First-principles data

Task: estimate the DFT-PBEsol result for the (100) facet of YPt3As in I4mm (d_slab = 6.0 Å).
Answer: theoretical band gap 0.00 eV

Task: estimate the DFT (LDA) result for a neutral zinc vacancy defect (Vac_Zn) in Rb2Zn2OS2 in C2/m (28-atom cell, chemical potentials of the pure elements) (remark: doubtful: it includes the strain energy of another functional's geometry).
Answer: defect formation energy 4.42 eV

Task: estimate the rVV10 result for Si substituting for Sb in tetradymite-type Sb2SeTe2 in R-3m (1 in 14).
Answer: lattice constant a 4.266 Å, lattice constant c 30.35 Å, mean distance from the doped site to its 6 nearest neighbours 2.922 Å and change in volume per atom -1.341 %

Q: What does DFT-PBEsol give for the (101) surface of YCu4Al2 in I4/mmm (11.9 Å film)?
A: The work function is 4.73 eV.